Computed values

SrPdSb in P63/mmc, Pb substituting for Sb, 1 in 8 by LDA => mean density of states in a window of roughly ±0.4 eV centred on EF 0.683 states/eV per atom
HfSi2Ta2 in P4/mbm, no. 127 by LDA => mean density of states in a window of roughly ±0.4 eV centred on EF 0.300 states/eV per atom